Ti3Nb2Cr3N8 (titanium niobium chromium nitride) (space group No. 6), (010) biaxial strain, ε = +2.4% | SevenNet-0 (machine-learned potential) | volume: 9.9 A^3/atom
Zr3CN2 (space group No. 12), +1% uniaxial strain parallel to [100] | DFT-PBE | volume: 12.5 A^3/atom